Computed values

Task: estimate the r2SCAN on HSE06 geometries result for the titanium-beryllium pair (Ti_Al–Be_Al) in 2H-AlN (charge -1, spin 1/2, about Cs symmetry, nucleus: Al with 4 N at 1.85 to 1.92 Å, 3.07 Å from the atom with the most spin, mean of 2 alike).
Answer: ²⁷Al nuclear quadrupole coupling constant (NQCC) 3.66 MHz and Voronoi atomic spin population ρ 0.004 electrons